CH<sub>3</sub>-terminated amorphous SiO<sub>2</sub> (4.1 Si-CH<sub>3</sub> nm⁻²), surface C atom (bonded to 3 H, and to C of the adsorbate; 0.2 Å above the adsorbate-free surface's top heavy atom) beside reacted 2,2,6,6-tetramethyl-3,5-heptanedione (enol) (turned into C12H23O2 (with CH3 from the slab, on Si)), surface coverage 0.34 nm⁻² by r²SCAN+rVV10 (remark: one small patch, and a learned potential made the glass; other products may be lower) -> bonded C–H distance 1.09 Å, C–C(adsorbate) bond length 1.52 Å